DFT results

1. VTl2F4 (I4/mmm), -3% (110) biaxial strain, out-of-plane dimension fixed: DFT (PBEsol) density of electronic states g(E) within roughly 0.2 eV on either side of the Fermi level 0.442 states/eV per atom, spin polarization near the Fermi level 72.42 %, highest spin magnetic moment among all atomic sites 1.906 Bohr magnetons, strain energy 12.22 meV/atom, mean in-plane normal stress in the tension-positive convention -4.058 GPa
2. TaCu2 (Fd-3m): r2SCAN meta-GGA density of electronic states g(E) within roughly 0.2 eV on either side of the Fermi level 1.766 states/eV per atom, isotropic shear modulus μ (Hill approximation) 50.47 GPa, Young's modulus (Voigt–Reuss–Hill average) 139.1 GPa, elastic constant C11 258.1 GPa, elastic constant C12 157.2 GPa, elastic constant C44 50.49 GPa
3. PuGa (I4/mmm): DFT-LDA (remark: doubtful: it relaxed to a cell whose proportions differ from the given one's by over 8%) density of electronic states g(E) within roughly 0.2 eV on either side of the Fermi level 1.899 states/eV per atom, spin polarization near the Fermi level 57.70 %, highest spin magnetic moment among all atomic sites 4.576 Bohr magnetons
4. Pb2RuBiO6 (Fm-3m): DFT (PBEsol) density of electronic states g(E) within roughly 0.2 eV on either side of the Fermi level 0.232 states/eV per atom, spin polarization near the Fermi level 35.24 %, highest spin magnetic moment among all atomic sites 1.870 Bohr magnetons
5. Y2MnPt3Si4 (P-4m2): DFT (PBEsol) density of electronic states g(E) within roughly 0.2 eV on either side of the Fermi level 0.494 states/eV per atom, isotropic shear modulus μ (Hill approximation) 67.36 GPa, Young's modulus (Voigt–Reuss–Hill average) 178.4 GPa, elastic constant C11 257.8 GPa, elastic constant C12 108.6 GPa, elastic constant C13 136.4 GPa
6. EuPtGe3 (I4mm), strained +1.5% in shear between [100] and [001]: r2SCAN meta-GGA density of electronic states g(E) within roughly 0.2 eV on either side of the Fermi level 0.559 states/eV per atom, spin polarization near the Fermi level 45.54 %, highest spin magnetic moment among all atomic sites 6.470 Bohr magnetons
7. VC (P63/mmc), started as wurtzite: HSE06 hybrid DFT density of electronic states g(E) within roughly 0.2 eV on either side of the Fermi level 0.418 states/eV per atom, ⟨v_F⟩ 6.290 10⁵ m/s
8. MnRuNi2Al4 (P4/mmm): DFT (PBEsol) density of electronic states g(E) within roughly 0.2 eV on either side of the Fermi level 0.521 states/eV per atom, spin polarization near the Fermi level -32.56 %, isotropic shear modulus μ (Hill approximation) 74.00 GPa, Young's modulus (Voigt–Reuss–Hill average) 194.3 GPa, elastic constant C11 318.4 GPa, elastic constant C12 71.46 GPa
9. NbCr4Al3 (P4/mmm): HSE06 hybrid DFT density of electronic states g(E) within roughly 0.2 eV on either side of the Fermi level 0.301 states/eV per atom, spin polarization near the Fermi level -22.67 %, highest spin magnetic moment among all atomic sites 3.281 Bohr magnetons
10. BaSbAs (P2_1/m), +1% uniaxial deformation along [001], cell otherwise fixed: r2SCAN meta-GGA (remark: doubtful) density of electronic states g(E) within roughly 0.2 eV on either side of the Fermi level 0.293 states/eV per atom
11. LaAu5 (F-43m): HSE06 hybrid DFT density of electronic states g(E) within roughly 0.2 eV on either side of the Fermi level 0.451 states/eV per atom, isotropic shear modulus μ (Hill approximation) 17.35 GPa, Young's modulus (Voigt–Reuss–Hill average) 49.61 GPa, elastic constant C11 147.0 GPa, elastic constant C12 101.8 GPa, elastic constant C44 14.53 GPa
12. ZrSnPtSe6 (P3m1), +3% (0001) biaxial strain, out-of-plane dimension fixed: DFT-LDA density of electronic states g(E) within roughly 0.2 eV on either side of the Fermi level 0.183 states/eV per atom, strain energy 20.13 meV/atom, mean in-plane normal stress in the tension-positive convention 4.506 GPa
13. NiPd2CuSn4 (C2/m), +2.4% uniaxial strain along [001]: HSE06 hybrid DFT density of electronic states g(E) within roughly 0.2 eV on either side of the Fermi level 0.330 states/eV per atom, strain energy 1.607 meV/atom, applied uniaxial stress (σ > 0 for tension) 0.973 GPa
14. TiPt4Cu (F-43m): DFT (PBEsol) density of electronic states g(E) within roughly 0.2 eV on either side of the Fermi level 0.566 states/eV per atom, isotropic shear modulus μ (Hill approximation) 87.27 GPa, Young's modulus (Voigt–Reuss–Hill average) 231.3 GPa, elastic constant C11 298.1 GPa, elastic constant C12 182.2 GPa, elastic constant C44 114.8 GPa
15. V6WSi (Pm-3): HSE06 hybrid DFT density of electronic states g(E) within roughly 0.2 eV on either side of the Fermi level 0.478 states/eV per atom, isotropic shear modulus μ (Hill approximation) 87.38 GPa, Young's modulus (Voigt–Reuss–Hill average) 231.5 GPa, elastic constant C11 333.0 GPa, elastic constant C12 163.9 GPa, elastic constant C44 89.31 GPa
16. TiTaRu2Ga4 (P4mm), on the lattice of TiTaRu2Al4: AM05 density of electronic states g(E) within roughly 0.2 eV on either side of the Fermi level 0.676 states/eV per atom
17. Cd3SnSe3Te (Amm2), on the lattice of Pb3SnSe3Te: WC density of electronic states g(E) within roughly 0.2 eV on either side of the Fermi level 0.123 states/eV per atom
18. MnTe (P4/nmm), on the lattice of CoTe: rev-vdW-DF2 density of electronic states g(E) within roughly 0.2 eV on either side of the Fermi level 0.801 states/eV per atom, ⟨v_F⟩ 2.670 10⁵ m/s, spin polarization near the Fermi level 23.26 %, highest spin magnetic moment among all atomic sites 1.717 Bohr magnetons; vs measured: unstrained MnTe (NiAs type, P63/mmc): ordered moment = 5 μB (for Mn)
19. AgTlO2 (R-3m), +3.6% (11-20) biaxial strain, out-of-plane dimension fixed: DFT-LDA density of electronic states g(E) within roughly 0.2 eV on either side of the Fermi level 0.272 states/eV per atom, ⟨v_F⟩ 2.256 10⁵ m/s, strain energy 34.56 meV/atom, mean in-plane normal stress in the tension-positive convention 8.848 GPa
20. β-MoB2 (R-3m): DFT-LDA density of electronic states g(E) within roughly 0.2 eV on either side of the Fermi level 0.318 states/eV per atom
21. Pd6CoAl2 (Fmmm), under biaxial strain of +2% in the (001) plane: rMS-RPBEl density of electronic states g(E) within roughly 0.2 eV on either side of the Fermi level 0.374 states/eV per atom, spin polarization near the Fermi level -19.24 %, highest spin magnetic moment among all atomic sites 2.097 Bohr magnetons
22. PuSi (F-43m): PBEsol+SOC (remark: not the ground state) density of electronic states g(E) within roughly 0.2 eV on either side of the Fermi level 3.883 states/eV per atom, highest spin magnetic moment among all atomic sites 4.474 Bohr magnetons, largest magnitude of the atomic orbital moment μ_L 2.838 Bohr magnetons, structural energy difference relative to the Pnma form 1280 meV/atom
23. Zr3SSe3Te2 (P3m1): HSE06+D3(BJ) density of electronic states g(E) within roughly 0.2 eV on either side of the Fermi level 0.102 states/eV per atom
24. Sc5Rh4Cu (P4/mmm), strained +4.5% in shear between [100] and [001]: r2SCAN meta-GGA density of electronic states g(E) within roughly 0.2 eV on either side of the Fermi level 0.402 states/eV per atom, strain energy 5.686 meV/atom, shear stress σ_s 2.502 GPa